Computed values

According to TASK, near-interfacial V_O defect with one Cl atom added, a-SiO$_2$ on a-InGaZnO$_4$ (a-InGaZnO$_4$ side of interface 2, d = 1.2 Å) (remark: one site in one model; shallow levels aren't counted) has a stable charge across the gap of amorphous InGaZnO4 of 1 e.